Computed values

Calculations on NaInCl3 (R3) with r2SCAN+rVV10 yield a volume of 26.7 Å^3/atom.
With r2SCAN meta-GGA, we obtain for ScCo8 (I4/mmm) a volume of 11.8 Å^3/atom.
Calculations on Bi4MgO8 (P1) with r2SCAN meta-GGA yield a volume of 15.6 Å^3/atom.
With r2SCAN meta-GGA, we obtain for ScCu5Ga7 (Imm2) a volume of 14.3 Å^3/atom.